Crystal, Symmetry, Case, Method, Remark, Result
Sr₂CoGa₂O₆, C2/m, -, HSE06 hybrid DFT, -, computed bandgap 2.7 eV
La₈P₃NS₃, R3̄m, +2% (101̄0) biaxial strain, r2SCAN meta-GGA, -, N(E) within ~0.4 eV of E_F 0.607 states/eV per atom; strain energy per atom 8.017 meV per atom; average in-plane stress (tensile positive) 2.357 GPa
PuGe, Pnma, +0.5% (100) biaxial strain, HSE06 hybrid DFT, -, N(E) within ~0.2 eV of E_F 0.297 states/eV per atom; spin polarization P close to the Fermi level 9.88 %; max. atomic spin moment m_s 5.017 Bohr magnetons
CaAl₂As₂, R3̄m, under +1.8% shear between [11̄00] and [112̄0], HSE06 hybrid DFT, -, mean nearest-neighbour distance 2.602 Å; distance from calcium to the closest atom in its first coordination shell 2.988 Å; longest Ca–X distance (X = first-shell neighbor) 3.023 Å
BiTeF, P6₃mc, -, PET-MAD-S 1.6+D3(BJ) (machine-learned potential), -, G_VRH 10.46 GPa; modulus of elasticity (Hill average) 28.25 GPa; c11 78.16 GPa; c12 31.07 GPa; c13 17.22 GPa; c33 31.67 GPa
VTaS₄, Pnc2, -, r2SCAN+SOC, doubtful: it includes the strain energy of another functional's geometry, relative energy vs. P2/c ordering 1.415 meV per atom
macedonite (lead titanate), -, under +0.75% shear between [110] and [001], HSE06 hybrid DFT, -, mean nearest-neighbour distance 1.965 Å; distance from oxygen to the closest atom in its first coordination shell 1.716 Å; longest O–X distance (X = first-shell neighbor) 1.977 Å
Bi₂Si₂O₇, Fd3̄m, -, TM, -, formation energy -2.0 eV atom⁻¹